Calculated properties

Formula; Space group; System; Theory; Remark; Substitution energy [eV]
barium metatitanate; #20; P substitutional on O (P_O) (site 3 of 5), 1 out of 18; optPBE-vdW; doubtful: it includes the strain energy of another functional's geometry; 6.71
Ti2IrSi2; C2/m; Mn substituting for Ir, 1 in 6; PET-OMat-S (machine-learned potential); -; 0.87
Sc3Rh; #62; Ti substitutional on Sc (Ti_Sc) (12-fold site), 1 out of 24; r²SCAN; -; 0.56
2H epsilon-gallium monoselenide; -; Cr substitutional on Ga (Cr_Ga) (site 1 of 2), 1 out of 16; vdW-DF; doubtful: it includes the strain energy of another functional's geometry; 1.41
Ge2SSe; P3m1; Sb substituting for S (site 1 of 3), 1 in 12; GGA-PBEsol; doubtful; 1.23
Cu3SbSe4; I-42m; Ca substituting for Sb, 1 in 4; GGA-PBEsol; -; -2.19
SnGe5SeTe5; #6; Cu substitutional on Sn (Cu_Sn), 1 out of 4; LDA; doubtful: it includes the strain energy of another functional's geometry; 0.78
rhombohedral diindium trioxide; -; Ca substitutional on In (Ca_In), 1 out of 16; GGA-PBEsol; -; -0.85
RhSn2; I4/mcm; As substituting for Sn, 1 in 16; optB88-vdW; doubtful: it includes the strain energy of another functional's geometry; 0.27
CoAlCl6; -; Ge substitutional on Co (Ge_Co) in a sheet, 1 out of 4; GGA-PBEsol; doubtful; -0.01
SrMg9Ag2; #191; Pb substitutional on Ag (Pb_Ag), 1 out of 12; BEEF-vdW; doubtful: it includes the strain energy of another functional's geometry; 0.38
WAl3; #25; Mn substitutional on W (Mn_W), 1 out of 8; r2SCAN+rVV10; doubtful: it includes the strain energy of another functional's geometry; -0.21
CaZn2Si2; #139; As substitutional on Si (As_Si), 1 out of 10; r²SCAN; -; -0.05
A15 V3Sb; -; In substitutional on Sb (In_Sb), 1 out of 8; PET-OMAD-S (machine-learned potential); -; 1.48
CdAs2; I4122; Zn substituting for Cd, 1 in 8; HSE06; doubtful: it includes the strain energy of another functional's geometry; 0.01
stannite-type Cu2HgSnTe4; -; W substitutional on Cu (W_Cu), 1 out of 8; HSE06; doubtful: it includes the strain energy of another functional's geometry; 4.02